Computed values

crystal  case  theory  remark  result
bond scission of adsorbed CH3CH(CH3)OH that gives CH3C(CH3)OH* and H* on ruthenium (0001)  -  rev-vdW-DF2  -  TS C···H distance (bond cleavage) 1.54 Å; modulus of the imaginary harmonic frequency of the transition structure on a rigid slab 926 1/cm; net Bader charge of the adsorbate at the transition state -0.10 e; zero-point vibrational energy correction to the forward reaction barrier -0.18 eV
the reaction CH3C(O)2CHC(CH3)O* + O* → CH3C(O)2CHC(CH2)O* + OH* on Mo(110)  -  rev-vdW-DF2  the barrier may be too low, as DFT didn't follow the whole path  TS C···H distance (bond cleavage) 1.51 Å; forming H-O bond distance at the TS 1.15 Å; modulus of the imaginary harmonic frequency of the transition structure on a rigid slab 1065 1/cm; net Bader charge of the adsorbate at the transition state -2.87 e; zero-point vibrational energy correction to the forward reaction barrier -0.10 eV
the reaction hfac* → CF3C(O)CC(CF3)O* + H* on Ir(111)  hfac: hexafluoroacetylacetonate  rev-vdW-DF2  -  TS C···H distance (bond cleavage) 1.54 Å; modulus of the imaginary harmonic frequency of the transition structure on a rigid slab 864 1/cm; net Bader charge of the adsorbate at the transition state -1.08 e; zero-point vibrational energy correction to the forward reaction barrier -0.17 eV
reaction CCHCHCHCCH2CH2CHO* + O* → CCHCHCHCCH2CH2CO* + OH* on the Rh(111) surface  -  rev-vdW-DF2  -  TS C···H distance (bond cleavage) 1.30 Å; forming H-O bond distance at the TS 1.39 Å; modulus of the imaginary harmonic frequency of the transition structure on a rigid slab 1220 1/cm; net Bader charge of the adsorbate at the transition state -1.35 e; zero-point vibrational energy correction to the forward reaction barrier -0.15 eV